According to r2SCAN, orthorhombic YCu3Te3 in Pnnm has an energy offset between the first and second valence bands of 0.00 eV.

According to r2SCAN+rVV10, triclinic C26H46O4 in P-1 has an energy offset between the first and second valence bands of 0.99 eV.

At the r2SCAN level, Cs3ZrOF5 in I4mm shows an energy offset between the first and second valence bands of 0.11 eV.

At the r2SCAN+rVV10 level, monoclinic Na2CaPbCl8 in P2/m shows an energy offset between the first and second valence bands of 0.18 eV.

At the r2SCAN+rVV10 level, monoclinic Ca2AgSbSe4 in P2/m shows an energy offset between the first and second valence bands of 0.00 eV.

At the r2SCAN+rVV10 level, orthorhombic K6Pd3Br4Cl8 in Amm2 shows an energy offset between the first and second valence bands of 0.14 eV.

At the r2SCAN level, monoclinic YAl3O6 in C2/c shows an energy offset between the first and second valence bands of 0.25 eV.

At the r2SCAN level, orthorhombic CaInF5 in Immm shows an energy offset between the first and second valence bands of 0.03 eV.

At the r2SCAN level, Sr3C3Te in P-6m2 shows an energy offset between the first and second valence bands of 0.00 eV.

At the r2SCAN+rVV10 level, triclinic C9H14O3 in P-1 shows an energy offset between the first and second valence bands of 0.12 eV.

At the r2SCAN+rVV10 level, orthorhombic FrCuCl2 in Cmcm shows an energy offset between the first and second valence bands of 0.00 eV.

At the r2SCAN level, gittinsite (CaZrSi2O7) shows an energy offset between the first and second valence bands of 0.14 eV.

According to r2SCAN+rVV10, orthorhombic Fr(NH3)2NH2 in C2221 has an energy offset between the first and second valence bands of 0.00 eV.

According to r2SCAN, Rb3TlCr2O8 in P-3m1 has an energy offset between the first and second valence bands of 0.49 eV.

At the r2SCAN level, LN-type ZnSnO3 shows an energy offset between the first and second valence bands of 0.00 eV.

According to r2SCAN, chalcopyrite BeSiAs2 in I-42d has an energy offset between the first and second valence bands of 0.00 eV.